Calculations on Mo2SeTe3 [P3m1] with rev-vdW-DF2 (remark: doubtful) yield a cell parameter along the c axis of 13.79 Å. With GGA-PBEsol, we obtain for sulfur replacing nitrogen (S_N) in LaNiBN [P4/nmm] (doped with 25% sulfur) (remark: doubtful) a cell parameter along the c axis of 7.395 Å. Calculations on iodine replacing selenium (I_Se) in beta-gallium selenide ((0001)-oriented, in-plane biaxial strain of +2.4%, 1 of 16 sites doped) with PBE+D3(BJ) (remark: doubtful) yield a cell parameter along the c axis of 15.88 Å. Calculations on As substituting for Se (site 3 of 4) in Sn3PtSe8 [P-3m1] (12.5% As) with r2SCAN+rVV10 (remark: doubtful: two programs disagree under rev-vdW-DF2) yield a cell parameter along the c axis of 23.14 Å, an average distance from the impurity site to the 3 nearest atoms of 2.768 Å and a ΔV/V (per-atom volumes) of -3.333 %.